When the reaction Si-H* + HfCp(NMe2)3 → Si-NMe2* + HfH(C5H5)(NMe2)2 (HfCp(NMe2)3 = (cyclopentadienyl)tris(dimethylamido)hafnium) on H-terminated Si₀.₅Ge₀.₅(100)-(2×1) (one H per dimer atom) (1.22 nm² cell, gas at 10 Pa) is calculated with transition-state theory on ωB97M-V//r2SCAN+rVV10 (remark: r2SCAN+rVV10 missed its lab check on sticking probabilities; one random arrangement of the alloy; with estimated vibrations), the log10 of the net rate per site in s⁻¹, ignoring competing reactions (150 °C) is -5.5, the log10 of the net rate per site in s⁻¹, ignoring competing reactions (250 °C) is -5.0, the log10 of the net rate per site in s⁻¹, ignoring competing reactions (350 °C) is -4.6 and the log10 of the net rate per site in s⁻¹, ignoring competing reactions (450 °C) is -4.2. When bis(ethylcyclopentadienyl)ruthenium adsorbed on clean NiAl(110) (0.92 nm² cell) is calculated with r2SCAN+rVV10 (remark: crowded by its periodic images), the change in the cell's dipole moment on adsorption (positive if its positive end points outward) is 0.32 e Å, the change in work function on adsorption is -0.64 eV, the zero-point correction to the adsorption energy is -0.03 eV and the harmonic entropy of adsorption (250 °C, 1 bar) is -172 J/(mol K). We ran optB88-vdW//r2SCAN+rVV10 on tetrakis(dimethylamido)hafnium adsorbed on a full inhibitor layer of p-toluidine (bound by toluidine + OH* → C7H8N* + H2O; 4.2 per nm²) on amorphous HfO₂ surface with an OH density of 6.7 nm⁻² (1.19 nm² cell) (remark: not checked against measurements; one patch of a glass that a learned potential made) and found that its molecular adsorption energy (negative if bound) is -0.92 eV. When the reaction O-H* + Mo(NMe2)4 → O-Mo(NMe2)3* + HNMe2 (Mo(NMe2)4 = tetrakis(dimethylamido)molybdenum) at a full inhibitor layer of bis(dimethylamino)dimethylsilane (bound by SiMe2(NMe2)2 + H* → SiC4H12N* + C2H7N; 2.1 per nm²), less one molecule per cell, on amorphous SiO₂ surface with an OH density of 4.1 nm⁻² (1.45 nm² cell, gas at 10 Pa) is calculated with transition-state theory on HSE06-D3(BJ)//r2SCAN+rVV10 (remark: not checked against measurements; one patch of a glass that a learned potential made; the reference layer relaxed to a lower form; the slab has a lower form; with estimated vibrations), the Arrhenius activation energy of the reaction from the adsorbed state (250 °C) is 0.50 eV, the log10 of the rate constant of the reaction from the adsorbed state in s⁻¹ (250 °C) is 6.3, the log10 of the reverse rate constant in s⁻¹ (250 °C) is 7.7 and the log10 of the reaction probability per collision (250 °C) is -5.4. When the reaction [C4H9S]* + HfCl4 → Cl* + [C4H9S]HfCl3 at a full inhibitor layer of butanethiol (bound by BuSH → C4H9S* + ½ H2; 5.9 per nm²), less one molecule per cell, on clean Cu(100) (1.01 nm² cell) is calculated with r2SCAN+rVV10 (remark: not checked against measurements; the reference layer relaxed to a lower form; the top may be a constrained point on the way into the layer), the transition-state energy (relative to the separated reactants) is 0.26 eV. We ran rev-vdW-DF2//r2SCAN+rVV10 on tris(methylcyclopentadienyl)yttrium adsorbed on a full inhibitor layer of aniline (bound by aniline → C6H6N* + ½ H2; 2.7 per nm²) on clean W(110) (1.48 nm² cell) (remark: not checked against measurements) and found that its molecular adsorption energy (negative if bound) is -0.89 eV. When the reaction Si-H* + HfCl4 → Si-Cl* + HfHCl3 on hydrogen-terminated silicon (110) surface with one H atom on each topmost Si (1.25 nm² cell) is calculated with r2SCAN+rVV10, the Si-Cl distance at the transition state (a bond that the reaction forms) is 2.59 Å, the Hf-H distance at the transition state (a bond that the reaction forms) is 1.92 Å, the Si-H distance at the transition state (a bond that the reaction breaks) is 1.64 Å, the Hf-Cl distance at the transition state (a bond that the reaction breaks) is 2.47 Å, the lower bound on the transition state's imaginary frequency is 87 cm-1 and the zero-point correction to the transition-state energy (relative to the separated reactants) is 0.01 eV. We ran transition-state theory on optB88-vdW//r2SCAN+rVV10 on the reaction EtOH → OEt* + H* (by O-H scission, with the H going to the surface's N; EtOH = ethanol) on clean distorted cubic-phase TaN(100) (1.54 nm² cell, gas at 10 Pa) (remark: r2SCAN+rVV10 missed its lab check on sticking probabilities; a structure isn't fully relaxed; its electronic state is in doubt; the ideal slab's distortion is peculiar to this cell; the product can fall back, so it assumes a further step that takes 1 s) and found that its log10 of the net rate per site in s⁻¹, ignoring competing reactions (150 °C) is 4.6, its log10 of the net rate per site in s⁻¹, ignoring competing reactions (250 °C) is 3.5, its log10 of the net rate per site in s⁻¹, ignoring competing reactions (350 °C) is 0.9 and its log10 of the net rate per site in s⁻¹, ignoring competing reactions (450 °C) is -1.0. When the reaction MoO2Cl2 → MoO2Cl2* (between the inhibitors) at a full inhibitor layer of CF3C2H4SH (bound by CF3C2H4SH → C3H4SF3* + ½ H2; 5.9 per nm²) on clean Mo(110) (1.54 nm² cell) is calculated with r2SCAN+rVV10 (remark: not checked against measurements; other bonds change too; the inhibitors move aside, over an unknown barrier), the reaction energy (from the separated reactants to the adsorbed products) is -2.46 eV. When the reaction Ru(acac)(CO)2* + H2 → RuH(CO)2* + Hacac on amorphous Si3N4 with 4.3 NH2 and 4.3 NH per nm², carrying the product of N-H* + Ru(acac)2(CO)2 → N-Ru(acac)(CO)2* + Hacac (2.33 nm² cell) is calculated with HSE06-D3(BJ)//r2SCAN+rVV10 (remark: not checked against measurements; its edge-sharing tetrahedra may be unusually reactive; one patch of a glass that a learned potential made; the precursor's own reaction is doubtful; the slab has a lower form), the activation barrier (from the adsorbed state) is 1.02 eV, the transition-state energy (relative to the separated reactants) is 0.58 eV, the reaction energy (from the separated reactants to the adsorbed products) is -0.21 eV, the reaction energy (from the separated reactants to the separated products) is 0.01 eV and the desorption energy of the gaseous product is 0.22 eV. When the reaction RuCpEt(CO)2 → Ru(C5H5)(CO)2* + Et* (RuCpEt(CO)2 = dicarbonyl(cyclopentadienyl)(ethyl)ruthenium) on OH-terminated wz-CoO(0001), 5.7 bridge-bonded OH per nm², a model for cobalt's native oxide (1.40 nm² cell, gas at 10 Pa) is calculated with transition-state theory on rev-vdW-DF2//r2SCAN+rVV10 (remark: this method missed its lab check on sticking probabilities; a lower path may exist; the saddle may be that of another motion; this method nearly closes the oxide's gap; with estimated vibrations), the log10 of the rate constant of the reaction from the adsorbed state in s⁻¹ (250 °C) is -2.1. When the reaction Ru(EtCp)(dmpd) → Ru(EtCp)* + dmpd* (Ru(EtCp)(dmpd) = (2,4-dimethylpentadienyl)(ethylcyclopentadienyl)ruthenium) on bare C54-TiSi2(001) (1.57 nm² cell) is calculated with r2SCAN+rVV10 (remark: not checked against measurements; the slab has a lower form), the reaction energy (from the separated reactants to the adsorbed products) is -3.35 eV. We ran transition-state theory on optB88-vdW//r2SCAN+rVV10 on the reaction Ru(tmm)(CO)3 → Ru(tmm)(CO)2* + CO* (Ru(tmm)(CO)3 = tricarbonyl(trimethylenemethane)ruthenium) at a full inhibitor layer of diethyl sulfide (bound by Et2S → C2H5S* + C2H5*; 2.2 per nm²) on clean TiN(100) (1.78 nm² cell, gas at 10 Pa) (remark: not checked against measurements; a higher saddle may lie on the way; an unconfirmed saddle; other bonds change too; the product can fall back, so it assumes a further step that takes 1 s; with estimated vibrations) and found that its log10 of the net rate per site in s⁻¹, ignoring competing reactions (150 °C) is -13.5, its log10 of the net rate per site in s⁻¹, ignoring competing reactions (250 °C) is -12.2 and its log10 of the net rate per site in s⁻¹, ignoring competing reactions (350 °C) is -12.3. We ran transition-state theory on rev-vdW-DF2//r2SCAN+rVV10 on the reaction [C6H6N]* + MoCl5 → Cl* + [C6H6N]MoCl4* at a full inhibitor layer of aniline (bound by aniline → C6H6N* + ½ H2; 4.0 per nm²) on Ru(0001)-(2×2)-O (0.25 ML, hcp sites) (1.76 nm² cell, gas at 10 Pa) (remark: not checked against measurements; an unconfirmed saddle; each molecule is taken to wait as the bound ion; the adsorbed precursor is ionized, so this holds only at about one per cell; the product can fall back, so it assumes a further step that takes 1 s; with estimated vibrations) and found that its log10 of the net rate per site in s⁻¹, ignoring competing reactions (250 °C) is -12.9, its log10 of the net rate per site in s⁻¹, ignoring competing reactions (400 °C) is -10.3 and its log10 of the net rate per site in s⁻¹, ignoring competing reactions (550 °C) is -8.9. When the reaction MoCl5 → MoCl4* + Cl* at a full inhibitor layer of benzoic acid (bound by PhCOOH + OH* → C7H5O2* + H2O; 4.5 per nm²) on amorphous Al₂O₃ surface with an OH density of 7.2 nm⁻² (1.11 nm² cell, gas at 10 Pa) is calculated with transition-state theory on rev-vdW-DF2//r2SCAN+rVV10 (remark: not checked against measurements; from a constrained structure, not a true saddle; one patch of a glass that a learned potential made; the final products' energy is unknown; the slab has a lower form; with estimated vibrations), the log10 of the net rate per site in s⁻¹, ignoring competing reactions (250 °C) is -46.8, the log10 of the net rate per site in s⁻¹, ignoring competing reactions (400 °C) is -36.9 and the log10 of the net rate per site in s⁻¹, ignoring competing reactions (550 °C) is -30.6. When the reaction MoCl5 → MoCl4* + Cl* at a full inhibitor layer of butanal (bound by butanal → C4H7O* + ½ H2; 6.1 per nm²) on clean Co(0001) (1.47 nm² cell) is calculated with rev-vdW-DF2//r2SCAN+rVV10 (remark: not checked against measurements; a product has no bond to the surface, and might desorb; the inhibitors move aside, over an unknown barrier), the reaction energy (from the separated reactants to the adsorbed products) is -0.72 eV.